At the HSE12 level, the (0001) surface of Bi2S3 (bismuth sulphide) (space group R-3c) (slab thickness = 12.4 Å) shows an electron affinity of 3.19 eV.

According to hybrid DFT (HSE06), a 2D sheet of PdGeSe4 has an electron affinity of 5.05 eV.

According to r²SCAN+rVV10, the KNa2P (100) surface (space group Pmmn) (slab thickness = 9.8 Å) has an electron affinity of 2.69 eV.

According to r²SCAN+D4, a sheet of CdZn2Se3 (space group P21/m) (1 layer) has an electron affinity of 3.71 eV.

According to DFT (PBEsol), the MgInBr3 (010) surface (space group Pnma) (slab thickness = 5.9 Å) has an electron affinity of 2.90 eV.

At the rev-vdW-DF2 level, the IrPTe (001) surface (space group Pbca) (slab thickness = 12.2 Å) shows an electron affinity of 4.60 eV.

According to DFT (LDA), the (010) surface of SnTaNbO6 (space group Cm) (5.8 Å film) has an electron affinity of 4.38 eV.

According to hybrid DFT (HSE06), the CsScS2 (11-20) surface (space group R3m) (slab thickness = 17.2 Å) has an electron affinity of 1.42 eV.

According to HSE06+D3, a 2D sheet of Sb2OSSe (space group C2/m) (layer count 2) has an electron affinity of 3.39 eV.

According to HLE16, the GaAl2P2Sb (100) surface (space group I-4m2) (slab thickness = 6.0 Å) has an electron affinity of 5.65 eV.

At the DFT (LDA) level, the BeZnS2 (010) surface (space group Pmc2_1) (slab thickness = 18.8 Å) shows an electron affinity of 3.26 eV.

At the hybrid DFT (HSE06) level, the InAl4As3Sb2 (010) surface (space group Imm2) (slab thickness = 4.2 Å) shows an electron affinity of 3.44 eV.

At the hybrid DFT (HSE06) level, the HgZn4STe4 (11-20) surface (space group R3m) (slab thickness = 4.3 Å) shows an electron affinity of 3.00 eV.

At the HISS level, the (010) surface of BaAg2Te2 (space group Pnma) (6.9 Å film) shows an electron affinity of 2.90 eV.

According to hybrid DFT (HSE06), a (100) thin film of CsCdAs (approximately 9 Å thick, indexed in the unit cell of the ordered structure) has an electron affinity of 2.16 eV.

At the HISS level, the LuTeH (11-20) surface (space group P-6m2) (slab thickness = 5.8 Å) shows an electron affinity of 3.23 eV.

According to DFT (PBEsol), a 2D sheet of In2GaTeSe2 (remark: doubtful) has an electron affinity of 4.06 eV.

According to WC, the GaAl4P4As (010) surface (space group Cm) (slab thickness = 7.8 Å) has an electron affinity of 4.18 eV.

At the HISS level, the (001) surface of tolovkite (IrSbS) (space group P213) (6.0 Å film) shows an electron affinity of 4.26 eV.

At the hybrid DFT (HSE06) level, a neutral missing oxygen atom (VO) in a sheet of AlOCl (aluminum chloride oxide) (24-site supercell) shows an electron affinity of 3.73 eV.

According to hybrid DFT (HSE06), a (110) thin film of InGaAs2 (approx. thickness 8 Å, P instead of the outermost As) has an electron affinity of 3.77 eV.

According to hybrid DFT (HSE06), the (0001) surface of Lu2O3 (lutetium sesquioxide) (space group R-3c) (slab thickness = 7.4 Å) has an electron affinity of 1.16 eV. Experimentally, Lu2O3 (Ia-3) has an electron affinity of 2 eV.

At the sX-LDA level, the Li2BaCaP2 (11-20) surface (space group P-3m1) (slab thickness = 8.8 Å) shows an electron affinity of 2.29 eV.

At the HSE06+D3 level, a 2D sheet of Sb2S3 (diantimony trisulfide) (space group P2_1/c) (layer count 2) shows an electron affinity of 3.60 eV.

According to hybrid DFT (HSE06), the PdNiF6 (11-20) surface (space group R-3) (slab thickness = 9.8 Å) has an electron affinity of 7.09 eV.

At the DFT (PBEsol) level, the Cu2HgSiS3Se (010) surface (space group Cm) (slab thickness = 15.5 Å) shows an electron affinity of 4.73 eV.

According to SOGGA, the NaCd4As3 (11-20) surface (space group R-3m) (slab thickness = 8.9 Å) has an electron affinity of 4.28 eV.

At the r²SCAN+SOC level, the CdZn3S2Te2 (11-20) surface (space group P3m1) (slab thickness = 4.1 Å) shows an electron affinity of 3.09 eV.

According to hybrid DFT (HSE06), the SrScCuTe3 (010) surface (space group P2_1/m) (slab thickness = 8.4 Å) has an electron affinity of 3.24 eV.

According to DFT (r2SCAN), a (010) thin film of MgTe (magnesium telluride) (thickness ≈ 14 Å) has an electron affinity of 3.07 eV.

According to DFT (PBEsol), the MgAuBiTe3 (100) surface (space group P2_1/m) (slab thickness = 8.4 Å) has an electron affinity of 3.94 eV.

According to SCAN+rVV10, the CuIrS2 (001) surface (space group C2/m) (slab thickness = 12.2 Å) has an electron affinity of 4.61 eV.